Simulation summary

LDA gives Mg4NbSbAs6 [#8] (remark: doubtful: it includes the strain energy of another functional's geometry) a formation energy referenced to the Cmc21 phases of Mg2SbAs3 and Mg2NbAs3 of 55.74 meV/atom.